Calculations on N on O's site next to a vacancy of O in α-Al2O3 [R-3c] (charge +2, spin 1/2, about C1 symmetry, nucleus: Al with 4 O at 1.75 to 1.96 Å and 1 N at 1.86 Å, 1.86 Å from the atom with the most spin) with r2SCAN on HSE06 geometries (remark: the isotropic part lacks core polarization) yield an isotropic ²⁷Al hyperfine coupling a of -33.5 MHz and an axial ²⁷Al hyperfine coupling b (A∥ = a + 2b) of 0.83 MHz.

With PBEsol on HSE06 geometries, we obtain for a P substitutional on Al in aluminium nitride (charge +1, spin 1/2, about Cs symmetry, nucleus: Al with 4 N at 1.87 to 1.95 Å, 3.13 Å from the atom with the most spin, mean of 2 alike) (remark: this charge is never the stable one; the isotropic part lacks core polarization) an isotropic ²⁷Al hyperfine coupling a of 19.1 MHz and an axial ²⁷Al hyperfine coupling b (A∥ = a + 2b) of 1.31 MHz.